Calculated properties

bare Ti(0001), surface Ti atom (bonded to 9 Ti, and to N of the adsorbate; level with the adsorbate-free surface's top heavy atom; one of 2 alike) beside the adsorbed product of the step NH3 → NH2* + H* (NH3 dissociates at a bond to H), coverage 0.84 per nm²; r2SCAN+rVV10 (remark: the product may have lower forms); min. Ti-Ti bond distance: 2.78 angstrom; length of the longest titanium–titanium bond: 3.00 angstrom; substrate–adsorbate bond distance d(Ti–N): 2.24 angstrom